{"compound": "Ta₃Pd₂", "space_group": "I4/mmm", "method": "SevenNet-0 (machine-learned potential)", "remark": "without LO-TO splitting", "top zone-centre optical mode [1/cm]": 178}